Computed values

SnAgNa (P6₃/mmc, #194) by SevenNet-0 (machine-learned potential) => bulk modulus B0 51 GPa
ZnCdSe₂ (R3m, #160) by MACE-MPA-0 (machine-learned potential) => bulk modulus B0 46 GPa
Nb3WO8 (Cmmm) by PET-OMat-S (machine-learned potential) => bulk modulus B0 218 GPa
CsCdClI2 (Pmmm) by PBE => bulk modulus B0 18 GPa